According to DFT-HSE06, NaIrS2 (space group P-3m1) has a computed band gap of 2.24 eV. At the DFT-PBE level, Ruddlesden-Popper Sr₃Mn₂O₇ (no spin) shows a mean atomic volume of 12.0 Å3/atom. At the DFT-HSE06 level, PHF₂ (space group Pnma, #62) shows a computed band gap of 4.75 eV. According to DFT-r2SCAN, Ho₃NSe₃ (space group C2/c, #15) has a crystallographic density D_x of 7.41 g/cm3 and a decomposition energy ΔE_d (compound minus competing phases) of -4 meV per atom. According to DFT-r2SCAN, CsCaAlF₆ (space group F4̄3m, #216) has a crystallographic density D_x of 3.64 g/cm3, a decomposition energy ΔE_d (compound minus competing phases) of 78 meV per atom and a cohesive energy of 5.07 eV atom⁻¹. At the DFT-r2SCAN level, CaMgNiH₄ (space group P2₁3, #198) shows an enthalpy of formation of -0.48 eV atom⁻¹. At the r²SCAN with independent particles and G0W0's gap, at 589 nm level, fresnoite (Ba₂TiSi₂O₈) (gap: G0W0, wavelength: 589, thickness: 500) shows a refractive index at 589 nm (for photon energies below the direct gap) of 1.71 and a refractive-index anisotropy Δn at 589 nm (when below the direct energy gap) of 0.051. At the r²SCAN+U fit to orders, Monte Carlo level, CrWF₆ (space group C2/m, #12) (transition: Curie) shows a Curie temperature from energy mapping of 82 K. According to DFT-r2SCAN, LuMg₂In (space group P4/mmm, #123) has an enthalpy of formation of -0.29 eV atom⁻¹. According to r²SCAN+rVV10, π-DyBO₃ has a shear modulus μ of 107 GPa and an E-modulus of 270 GPa. At the the learned potential PET-MAD, at its own relaxed structure and not DFT's level, PdRhSe2Br2 (space group C2/m) shows a V_0 (MLIP-relaxed structure) of 25.71 Å3/atom, a formation energy ΔE_f with structures relaxed and evaluated by a machine-learned interatomic potential of -0.495 eV atom⁻¹ and an energy relative to competing phases from a machine-learning potential at its own optimized geometries of 15 meV per atom. According to r²SCAN+D4, (ClO₂)ClO₄ (space group Cc, #9) has a mean atomic volume of 14.0 Å3/atom.